Within LDA, Cu4Ge2Se5S (space group P1) (remark: doubtful: it includes the strain energy of another functional's geometry) is found to have an enthalpy of formation of -0.24 eV/atom.
CaPtPdGa2 (space group P4/nmm) was studied in LDA (remark: doubtful: it includes the strain energy of another functional's geometry), where its enthalpy of formation equals -0.84 eV/atom.
Within r2SCAN+SOC, Zr3Se4 (space group C2/m) (remark: doubtful: it includes the strain energy of another functional's geometry) is found to have an enthalpy of formation of -1.53 eV/atom.
Within r2SCAN, Ta2Co5NiAl4 (space group I4/mmm) is found to have an enthalpy of formation of -0.42 eV/atom.